DFT results

[harmonic transition-state theory on RPBE//rev-vdW-DF2] CHCHCCO(a) → CHCHC(a) + CO(a) on the rhodium (100) surface: log₁₀ of the forward rate constant k_f (s⁻¹) at 200 °C = 7.8, log₁₀ of the forward rate constant k_f (s⁻¹) at 300 °C = 8.7, log₁₀ of the forward rate constant k_f (s⁻¹) at 400 °C = 9.4, log10 of the backward rate constant in site⁻¹ s⁻¹ at 300 °C and unit coverages = 2.4
[DD-r2SCAN] beta-silicon nitride in P63/m, hexagonal, C–Ge complex (C_N–Ge_Si), lowest-energy structure taken separately for each charge (remark: not checked against measurements): relaxation volume in charge state +1 with the Fermi level at the valence band maximum = 5.0 Å^3, relaxation volume in charge state +1 with the Fermi level at the conduction band minimum = 7.2 Å^3, slope of defect formation energy vs. (001) biaxial tensile strain, charge state +1, Fermi level at VBM = -329 meV/%, lowest slope of formation energy vs. tensile strain among defect orientations, uniaxial stress along [100], charge +1, Fermi level at the valence band maximum = -101 meV/%, formation energy change per unit tensile strain under [100] uniaxial stress, highest value over orientations, q = +1, E_F at the valence band maximum = -85 meV/%
[rev-vdW-DF2 with spin-orbit coupling] 5-layer stack of InSe in AbbA BccB AbbA CaaC AbbA stacking, atomic planes listed from the bottom, A/B/C for anions and a/b/c for cations (remark: not checked against measurements): calculated band gap = 0.50 eV
[r2SCAN+rVV10] (0001)-oriented wurtzite Al0.67Sc0.33N between short-circuited tantalum-terminated TaN(111) electrodes, 8 cation planes thick, ordered alloy with zigzag chains of the rarer cation, rock-salt TaN strained to fit the film, abrupt single-domain model, polarized from bottom to top, with one N moved from the film's outermost layer into the electrode at the bottom interface, one per 55 Å², neutral cell, planes counted from the interface that the polarization points away from (remark: not checked against measurements; the electrode is strained by up to 5.4%; an electrode reconstructed): Fermi-level density of states of cation layer 7 = 0.0075 per eV per cation, Fermi-level density of states of cation layer 8 = 0.032 per eV per cation
[r2SCAN] monolayer of MoS2, with one top S in 16 missing, recoil ejection of Mo from the surface, Mo recoil perpendicular to and away from the surface, site 1.55 Å below the outermost atom, 6 Mo–S surface bonds, cell area 1.40 nm², 0 K: ⟨d(Mo-S)⟩ to the surface before the kick = 2.41 angstrom, Bader charge on the kicked Mo atom before the kick = 1.13 e, mean Bader charge ⟨q_S⟩ of its bonding partners before the recoil = -0.56 e
[HSE06 (partly with r2SCAN force constants) + T-matrix and Boltzmann transport] 4H-silicon carbide, Cu-on-Si substitution (Cu_Si), polytype: 4H, site: Si (hexagonal), charge: -2, unpaired electrons: 1, defect conc.: 1E20/cm³, free-carrier scattering: not included (remark: the same calculation in r2SCAN missed its lab check on dopants that give free carriers; the defect's scattering is probably a little low; leaves out scattering by the defect's spin or reorientation; rough, as its electronic state depends on the k-points): 300 K lattice thermal conductivity k_⊥c = 166 W/(m K), c-axis lattice thermal conductivity κ_L at 300 K = 153 W/(m K)
[HSE06] zinc-blende GaAs in F-43m, Ga on As's site next to Zn on Ga's site, charge 0, spin 1/2, about Cs symmetry, nucleus: Ga with 3 As at 2.42 to 2.47 Å and 1 Ga at 2.50 Å, 2.5 Å from the atom with the most spin, mean of 2 alike (remark: probably depends on the cell's size; the isotropic part lacks core polarization): principal value of A(⁶⁹Ga) closest to zero = 129 MHz, ⁶⁹Ga A-tensor eigenvalue of intermediate magnitude = 132 MHz, ⁶⁹Ga principal hyperfine coupling constant (largest in magnitude) = 258 MHz
[r2SCAN] Mg_Ti substitutional defect at the (131) twin boundary in C54-type TiSi2, boundary solute density of one atom per 0.73 nm², a, b and c assigned from shortest to longest axis (remark: not checked against measurements; may depend strongly on the coverage): Rice-Wang embrittlement energy per solute atom, signed negative for embrittlers and positive for cohesion enhancers, solute at its lowest-energy site on either fracture surface = -1.80 eV, segregation-induced change in ideal work of fracture per unit area, solute at its most stable site on either fracture surface = -0.39 J m-2, surface segregation energy from a substitutional site in bulk TiSi2, solute at its most stable site on either fracture surface (negative if bound) = -2.30 eV